Calculated properties

We ran PBE on willemite-II Si<sub>3</sub>N<sub>4</sub> (ε_[001] = +0.8%, uniaxial) and found that its density is 3.403 g/cm3, its mean distance to the closest neighbouring atom is 1.756 angstrom, its minimum distance from Si to its nearest neighbors is 1.756 angstrom, its longest Si–X distance (X = first-shell neighbor) is 1.758 angstrom and its avg. transverse strain ε<sub>T</sub> is -0.273 %. Experiment gives unstrained Si3N4 (phase not stated) a density of 3.18 g/cm³ (ceramic, >99% pure).